Computed values

- ZnBeSe2 in P-4m2: DFT (r2SCAN) rms displacement at 298 K (Zn, c) 0.097 Å, rms displacement at 298 K (Zn, perpendicular to c) 0.101 Å, rms displacement at 298 K (Be, c) 0.100 Å, rms displacement at 298 K (Be, perpendicular to c) 0.101 Å, rms displacement at 298 K (Se, c) 0.084 Å, rms displacement at 298 K (Se, perpendicular to c) 0.085 Å
- orthorhombic FeZr<sub>6</sub>Cl<sub>14</sub> in Cmce, No. 64, for T = 600 K: r2SCAN+rVV10 median free path (heat carriers) 26 nm, median speed (heat carriers) 1.9 km/s, median lifetime (heat carriers) 12 ps
- orthorhombic MgCrO<sub>4</sub> in Cmcm, No. 63: DFT (r2SCAN) (remark: without LO-TO splitting) highest zone-center phonon 1015 cm⁻¹
- GaMoF6 in R-3, at 600 K: r2SCAN+U frequency below which heat is carried (50%) 64 cm-1, frequency below which heat is carried (90%) 174 cm-1
- monoclinic CaSb<sub>2</sub>O<sub>4</sub> in C2/m, No. 12, holes: HSE06 with spin–orbit coupling Seebeck coefficient at 600 K (doping 1e+18 per cm³) 643 μV/K, Seebeck coefficient at 600 K (doping 1e+19 per cm³) 445 μV/K, Seebeck coefficient at 600 K (doping 1e+20 per cm³) 250 μV/K, Seebeck coefficient at 600 K (doping 1e+21 per cm³) 95 μV/K
- Gd3(BO3)S3 in P-1: r2SCAN and PBEsol strongest infrared line 1300 cm-1, strongest infrared line's intensity 1895 km/mol, total infrared intensity 7681 km/mol, highest polar longitudinal frequency 1334 cm-1
- AlB2-type TiB2 in P6/mmm: DFT (r2SCAN) resistivity rise at 300 K 0.55 % per K, resistivity at 77 K 0.18 μΩ cm, resistivity of 8nm wire along best of three axes at 300 K 30 μΩ cm, current weighted mean free path at 300 K 38 nm, Drude lifetime at 300 K 52 fs, electronic thermal conductivity by Wiedemann Franz at 300 K 110 W/(m K)
- Cu2HgGeTeSe3 in Cm: r2SCAN+rVV10 nearest neighbours (Cu–Se) 2.39 Å, nearest neighbours (Ge–Se) 2.41 Å, nearest neighbours (Cu–Te) 2.54 Å, nearest neighbours (Hg–Se) 2.68 Å